DFT results

## TlHIBr in Ima2
r2SCAN results
formation enthalpy: -0.61 eV per atom

## LaCuZnGa2 in I-4m2
PBEsol results
formation enthalpy: -0.49 eV per atom

## Mg3CdZn4S8 in P3m1
r2SCAN results
formation enthalpy: -1.21 eV per atom

## RuRh2Pd in P4/mmm
r2SCAN results
formation enthalpy: 0.02 eV per atom

## ZnCdI3Br in P1, No. 1
HSE06+D3(BJ) results
formation enthalpy: -0.99 eV per atom

## SrGaN in P4/nmm
MACE-MPA-0 (machine-learned potential) results
formation enthalpy: -0.62 eV per atom

## ZnCuPtSr in R3m, No. 160
LDA results
remark: doubtful: it includes the strain energy of another functional's geometry
formation enthalpy: -0.45 eV per atom

## HfIr2Cu in I4/mmm
LDA results
formation enthalpy: -0.52 eV per atom

## CdCs2O2 in I4/mmm, No. 139
PBEsol+D3 results
formation enthalpy: -1.31 eV per atom

## Sn4NiCo in P4/mmm, No. 123
AM05 results
formation enthalpy: -0.20 eV per atom

## Mn2As in P4/nmm, No. 129
SevenNet-l3i5 (machine-learned potential) results
formation enthalpy: -0.22 eV per atom

## Ag2AuZr in I4/mmm, No. 139
optB88-vdW results
formation enthalpy: -0.18 eV per atom

## GaPt2Mg in I4/mmm, No. 139
mBEEF results
formation enthalpy: -0.88 eV per atom

## rhombohedral AlLaO3 in R-3c, No. 167
r2SCAN+D3(BJ) results
formation enthalpy: -3.68 eV per atom
observed: formation enthalpy = -3588 kJ/mol for La2Al2O6 (298 K)

## NbTaLa2O8 in Cm, No. 8
LDA results
remark: doubtful: it includes the strain energy of another functional's geometry
formation enthalpy: -3.57 eV per atom

## TaRbOBr4 in C2, No. 5
rSCAN results
remark: doubtful: it includes the strain energy of another functional's geometry
formation enthalpy: -1.86 eV per atom